Simulation summary

Calculations on Sr3Ca3SnS8 [R-3m] with PET-OMAD-S (machine-learned potential) (remark: without LO-TO splitting) yield an ω_max(Γ) of 264 1/cm.